Crystal; System; Theory; Remark; Activation energy from the adsorbed state [eV]; TS energy vs. separated reactants [eV]; Reverse barrier height with respect to the products in their adsorbed state [eV]; Overall activation energy, largest rise from any state to a later one, with desorption included [eV]
α-cristobalite SiO2(101) with 4.9 single Si-OH groups per nm²; "reaction O-VO(OiPr)2* + H2O + H2O → O-VO(OH)(OiPr)* + iPrOH + H2O (co-reactant's ligand exchange; following O-H* + VO(OiPr)3 → O-VO(OiPr)2* + iPrOH; the grafted V is bonded to one O of the surface), surface cell area 1.63 nm²"; ωB97M-V//r²SCAN+rVV10; "r2SCAN+rVV10 missed its lab check on barriers; a higher saddle may lie on the way"; 0.95; -0.31; 0.47; 1.67